Computed values

| Formula | Theory | Remark | Result |
|---|---|---|---|
| BaO(001)/Pt3Sn(111) interface | r2SCAN+rVV10 | this method failed a lab check: a work of adhesion's change between two substrates | ideal work of separation (W_sep) 1.01 J/m²; work of adhesion W_ad (at most 2γ_metal) 1.01 J/m²; wetting angle θ 114 ° |
| crystalline Ir3Be gate electrode on a-ZrO2 | r2SCAN | a learned potential made the glass | vacuum work function of the separated metal slab 4.993 eV; unrelaxed work of separation 2.357 J/m² |
| monoclinic As2Te3(001) with a hexagonal Cr2AlC(0001) overlayer | r2SCAN+rVV10 with HSE06 band edges | this method failed a lab check: a barrier's change between two metals on one substrate | n-SBH -0.13 eV; p-SBH 0.79 eV |
| tetragonal KrF2(101) on top of rhombohedral Al2O3(01-12) | r2SCAN+rVV10 | - | separation work 1.07 J/m²; shortest interatomic distance across the interface 1.69 angstrom; interface dipole potential 1.12 eV |
| Cmcm BaPd(010) on Pnma BiCuS2(001) | r2SCAN+rVV10 | this method failed a lab check: work of separation | separation work 1.45 J/m² |
| Ba on InGaAs2(110) | r2SCAN with HSE06 band edges | this method failed a lab check: a barrier's change between two contacts on one III–V crystal; this method failed a lab check: a barrier's change between two nitrides or other such compounds on Si or Ge | n-SBH -0.26 eV; p-SBH 0.78 eV |
| tetragonal Rb2CaH4(001) with an orthorhombic VB(010) overlayer | r2SCAN+rVV10 with HSE06 band edges | this method failed a lab check: a barrier's change between two metals on one substrate | n-SBH 0.63 eV; p-SBH 3.80 eV |
| P63mc InN(10-10) on I-42m Cu2HgGeS4(001) | r2SCAN+rVV10 with HSE06 band edges | - | valence band offset E_v(InN) − E_v(Cu2HgGeS4) -0.31 eV; conduction band offset E_c(InN) − E_c(Cu2HgGeS4) -0.71 eV |